a learned potential, harmonic, on a structure that the potential relaxed and DFT didn't run on W3BTe3 (space group P63/m), element: Te finished: lowest optical phonon at Γ (negative if imaginary) by a learned potential = 53 cm⁻¹, highest phonon at Γ without the LO shift by a learned potential = 595 cm⁻¹, lowest phonon among the waves that double the cell (negative if imaginary) by a learned potential = 30 cm⁻¹, most imaginary phonon (negative, or 0 if there is none) by a learned potential = 0 cm⁻¹, top of the phonon spectrum by a learned potential = 612 cm⁻¹, mean phonon frequency by a learned potential = 185 cm⁻¹
a learned potential, harmonic, on a structure that the potential relaxed and DFT didn't run on BeZnGe2N4 (space group Pc), element: Ge finished: lowest optical phonon at Γ (negative if imaginary) by a learned potential = 146 cm⁻¹, highest phonon at Γ without the LO shift by a learned potential = 834 cm⁻¹, lowest phonon among the waves that double the cell (negative if imaginary) by a learned potential = 113 cm⁻¹, most imaginary phonon (negative, or 0 if there is none) by a learned potential = 0 cm⁻¹, top of the phonon spectrum by a learned potential = 932 cm⁻¹, mean phonon frequency by a learned potential = 486 cm⁻¹
a learned potential, harmonic, on a structure that the potential relaxed and DFT didn't run on IrNiNa2H6 (space group Fm-3m), element: H finished: lowest optical phonon at Γ (negative if imaginary) by a learned potential = 187 cm⁻¹, highest phonon at Γ without the LO shift by a learned potential = 1898 cm⁻¹, lowest phonon among the waves that double the cell (negative if imaginary) by a learned potential = 83 cm⁻¹, most imaginary phonon (negative, or 0 if there is none) by a learned potential = 0 cm⁻¹, top of the phonon spectrum by a learned potential = 1900 cm⁻¹, mean phonon frequency by a learned potential = 697 cm⁻¹
a learned potential, harmonic, on a structure that the potential relaxed and DFT didn't run on PbIn4Sr6 (space group P4/mmm) finished: lowest optical phonon at Γ (negative if imaginary) by a learned potential = 24 cm⁻¹, highest phonon at Γ without the LO shift by a learned potential = 135 cm⁻¹, lowest phonon among the waves that double the cell (negative if imaginary) by a learned potential = 14 cm⁻¹, most imaginary phonon (negative, or 0 if there is none) by a learned potential = 0 cm⁻¹, top of the phonon spectrum by a learned potential = 137 cm⁻¹, mean phonon frequency by a learned potential = 85 cm⁻¹